Calculated properties

Q: What does r2SCAN on HSE06 geometries give for the W-Al pair (WHf–AlHf) in baddeleyite-type HfO2 (charge -2, spin 3/2, about C1 symmetry, nucleus: Al with 6 O at 1.86 to 2.18 Å, part of the defect, 3.79 Å from the atom with the most spin)?
A: The e²qQ/h of ²⁷Al is 3.39 MHz and the net unpaired spin inside the atomic Voronoi polyhedron is 0.005 electrons.

Q: What does r2SCAN+rVV10 give for H-terminated 4H-SiC(000-1) (one H per top C atom) after adsorption of 8.1 H per nm² (0.98 nm^2 surface supercell) (remark: a rebuilt layer, which a real surface needn't reach; on the hexagonally stacked one of this polytype's two terraces)?
A: The initial-state mean Bader charge of the surface carbon atoms that go on to bond 1 added H is -2.54 e, the post-modification mean Bader charge of surface C bound to 1 added H is -1.82 e, the average backbond length to Si before the modification for surface C bound to 1 of the added H (intact backbonds only) is 1.879 Å and the average length of the unbroken C–Si back bonds after surface modification, for surface C atoms with 1 added H attached is 1.869 Å.